DFT results

Compound & Symmetry & System & Method & Remark & Result \\
\hline
SnZrBr₆ & #12 & isolated sheet, layer count 2 & rVV10 & - & calculated E_g 1.90 eV \\
Ti₂GaC MAX phase(101̄0) & - & 10.5 Å thick layer & r²SCAN & - & D(E) averaged from about 0.2 eV below to about 0.2 eV above E_F 0.599 states/eV per atom \\
TaAu₅ & #38 & zirconium incorporated on the tantalum sublattice, sublattice concentration 1/6 & HSE06 & - & D(E) averaged from about 0.4 eV below to about 0.4 eV above E_F 0.398 states/eV per atom \\
MoCu(1 1 0) & #123 & 3.6 Å thick layer & LDA & - & D(E) averaged from about 0.2 eV below to about 0.2 eV above E_F 0.624 states/eV per atom \\
BaFeTeO₆ & #149 & neutral oxygen-site vacancy, 27-site supercell & PBEsol & - & calculated E_gap (HOMO-LUMO) 0.027 eV \\
Cs2ZrCl6 & Fm-3m & neutral Cs vacancy, 36-atom cell & PBEsol & - & total spin magnetic moment of the cell 0.996 μ_B; largest single-site spin moment (m_max) 0.035 μ_B \\
LiTaCoAl & #216 & neutral tantalum-on-lithium antisite, 32-atom supercell, referenced to the pure elements & LDA & doubtful: it includes the strain energy of another functional's geometry & energy of formation 2.28 eV \\
Mg₂WRh₃ & #123 & neutral tungsten-on-magnesium antisite, 24-atom supercell, referenced to the pure elements & optB86b-vdW & doubtful: it includes the strain energy of another functional's geometry & energy of formation 0.45 eV \\